Computed values

At the SevenNet-0 (machine-learned potential) level, Na$_{5}$Ge$_{2}$ (sodium germanide) (R$\bar{3}$m) shows a formation energy per atom of -0.09 eV per atom.
At the PET-OMat-S (machine-learned potential) level, Ti6CoCuRh4 intermetallic (I4/mmm) shows a formation energy per atom of -0.56 eV per atom.
At the MACE-MPA-0 (machine-learned potential) level, Ti4W3Al (Pmmm) shows a formation energy per atom of -0.09 eV per atom.
At the SevenNet-l3i5 (machine-learned potential) level, K$_{3}$RbCl$_{4}$F$_{4}$ (Amm2) shows a formation energy per atom of -1.86 eV per atom.